First-principles data

When a surface F atom (bonded to 2 Hf; 0.2 Å below the adsorbate-free surface's top heavy atom; one of 3 alike) beside intact adsorbed SiMe2(NMe2)2 on fluorinated monoclinic HfO2(-111) surface (18.3 F/nm²) (surface concentration Γ = 0.76 nm⁻²) is calculated with r2SCAN+rVV10 (remark: the surface is metastable, as it has a lower form; a bond of the surface opens), the shortest bond length F-Hf is 2.14 Å and the longest bond length F-Hf is 2.15 Å.